{"compound": "Li₂CaZrAs₄", "space_group": "P4mm", "system": "neutral zirconium vacancy (V_{Zr}), 32-atom cell, from the pure elements", "method": "optB88-vdW", "remark": "doubtful: it includes the strain energy of another functional's geometry", "E_form [eV]": 4.7}
{"compound": "La₃TiAl₂O₉", "space_group": "Cmmm", "system": "neutral aluminum vacancy (V_{Al}), 30-atom cell, from the pure elements", "method": "r²SCAN", "E_form [eV]": 6.2}